First-principles data

Sr3CaSO3 [Amm2]
functional: r2SCAN+D3(BJ)-ATM
remark: doubtful: the cell and its end members may not have kept one structure
mixing enthalpy with respect to Cmmm Sr3CaO4 and Cmmm Sr3CaS4: 124.7 meV/atom